formula & symmetry & theory & average volume per atom [Å³/atom] \\
\hline
La3AgAl3Ge2 & P-62m & HISS+SOC & 23.2 \\